First-principles data

compound  system  method  remark  thermodynamic threshold energy at 0 K [eV]
gas-phase dissociative ionization e⁻ + tBu-dad → (CH3)3CNCHCHN + tBu⁺ + 2 e⁻  parent molecule: 1,4-di-tert-butyl-1,4-diazabutadiene  B2GP-PLYP-D3(BJ)//ωB97X-D3(BJ)  this method's mean absolute error is over its lab check's limit  9.90
dissociative electron capture by gaseous SnF(OH)<sub>3</sub> to form the SnF(OH)<sub>2</sub>⁻ anion and neutral OH  -  CCSD(T)//ωB97X-D3(BJ)  not checked against measurements  0.45
gas-phase dissociative electron attachment e⁻ + nBuSH → CH3CH2CH2CH2S⁻ + H  parent molecule: 1-butanethiol  B2GP-PLYP-D3(BJ)//ωB97X-D3(BJ)  not checked against measurements  1.70
gas-phase dissociative ionization e⁻ + SnMe3(CF3) → SnMe3⁺ + CF3 + 2 e⁻  -  B2GP-PLYP-D3(BJ)//ωB97X-D3(BJ)  not checked against measurements  9.30
gas-phase electron-impact dissociative ionization CF<sub>3</sub>COF + e⁻ → FCO⁺ + CF<sub>3</sub> + 2e⁻  parent molecule: trifluoroacetyl fluoride  ωB97M-V//ωB97X-D3(BJ)  -  13.21
gas-phase DEA reaction HfF(NH<sub>2</sub>) + e⁻ → Hf(NH<sub>2</sub>) + F⁻  -  ωB97M-V//ωB97X-D3(BJ)  not checked against measurements; the spin-orbit correction may lower a closed shell slightly too much  3.51
the gas-phase dissociative electron attachment e⁻ + AlH(AsH3) → AlH⁻ + AsH3  -  CCSD(T)//ωB97X-D3(BJ)  not checked against measurements; the neutral has a lower form  -0.06
gas-phase ion-pair formation e⁻ + Rh(allyl)(CO) → Rh(allyl)⁻ + CO⁺ + e⁻  -  B2GP-PLYP-D3(BJ)//ωB97X-D3(BJ)  not checked against measurements  15.92
gas-phase ion-pair formation e⁻ + WO2(NMe2)2 → WO(NMe2)2⁺ + O⁻ + e⁻  -  ωB97M-V//ωB97X-D3(BJ)  not checked against measurements  12.01
dissociative electron ionisation of an isolated IrH(PF<sub>3</sub>)<sub>2</sub> molecule giving neutral Ir(PF<sub>3</sub>)<sub>2</sub>, H⁺ and 2 outgoing electrons  -  r²SCAN-D4//ωB97X-D3(BJ)  not checked against measurements  16.79
gas-phase dissociative ionization e⁻ + Si(NH2)(NMe2)2 → Si(NH2)(NMe2) + NMe2⁺ + 2 e⁻  -  r²SCAN-D4//ωB97X-D3(BJ)  not checked against measurements; a ground state's spin is unsure; the ion is taken intact, though it has a lower isomer  10.49
the gas-phase dissociative ionization e⁻ + InH(NH2) → In(NH2) + H⁺ + 2 e⁻  -  B2GP-PLYP-D3(BJ)//ωB97X-D3(BJ)  not checked against measurements  14.50